Calculated properties

* BaAl4O7 [No. 31], Ga_Al center (site 2 of 2), 12.5% Ga: r2SCAN median energy of the optical transitions 11.80 eV
* ordered MgSb0.5As1.5 [No. 36]: HSE06 median energy of the optical transitions 3.969 eV
* MgTe [Fm-3m]: TM median energy of the optical transitions 4.437 eV
* MgZnHf2N4 [No. 5]: HSE06 median energy of the optical transitions 7.743 eV, energy of mixing from ZnHfN2 and MgHfN2 in the I-42d structure -0.103 meV/atom
* Sr2BiNbO6 [R3], neutral O interstitial, 30-atom cell: TASK median energy of the optical transitions 7.755 eV
* V2SeS3H2 [Pm]: HSE06+BSE median energy of the optical transitions 3.636 eV
* Li2AgPSe4 [I-42m]: r²SCAN+D4 median energy of the optical transitions 5.302 eV, energy of mixing from Li3PSe4 and Ag3PSe4 in the I-42m structure -9.647 meV/atom
* InGaS3 [No. 36]: r²SCAN+D3(BJ) median energy of the optical transitions 6.216 eV
* Ba4Si3GeN8 [No. 81]: r²SCAN50 median energy of the optical transitions 11.43 eV
* Na2Sb2Se3S [Pm]: HSE06+BSE median energy of the optical transitions 3.202 eV
* B2CS [No. 122]: PBEsol median energy of the optical transitions 7.141 eV
* MgGa2GeN4 [No. 38]: LC-ωPBE median energy of the optical transitions 14.77 eV